Formula  Symmetry  System  Method  Remark  Result
cadmium telluride  F$\bar{4}$3m, #216  30° partial dislocation of Shockley type, Burgers vector 1/6⟨112⟩, line along ⟨110⟩, glide plane (111), core structure: glide set, unreconstructed, dipole array with cores 22 Å apart  HSE06 on r²SCAN geometries  the same calculation in r2SCAN missed its lab check  E$_{core}$ − E$_{core}$(lowest structure in r2SCAN), Cd/Te core average 0.002 eV/Å
aluminum phosphide  F$\bar{4}$3m, #216  90° partial dislocation of Shockley type, Burgers vector 1/6⟨112⟩, line along ⟨110⟩, glide plane (111), core structure: glide set, with the single-period reconstruction, dipole array with cores 19 Å apart  r²SCAN  this method missed its lab check; the cell has little or no gap, so it may not be converged  E$_{core}$ − E$_{core}$(lowest structure in r2SCAN), Al/P core average 0.044 eV/Å
indium nitride  P6$_3$mc, #186  edge-type threading dislocation, Burgers vector 1/3⟨11-20⟩, line along [0001], glide plane (1-100), core structure: 5/7 ring, dipole array with cores 19 Å apart  HSE06 on r²SCAN geometries  the same calculation in r2SCAN missed its lab check; the cell has little or no gap, so it may not be converged; an electronic state is unsure  dislocation core energy difference from the r2SCAN lowest-energy core reconstruction 0.004 eV/Å
aluminum antimonide  F$\bar{4}$3m, #216  undissociated screw dislocation, Burgers vector 1/2⟨110⟩, line along ⟨110⟩, core structure: shuffle set, in the middle of a six-membered ring, dipole array with cores 21 Å apart  HSE06 on r²SCAN geometries  the same calculation in r2SCAN missed its lab check; the lowest core is split in two, so its energy depends on the cell  dislocation core energy difference from the r2SCAN lowest-energy core reconstruction 0.071 eV/Å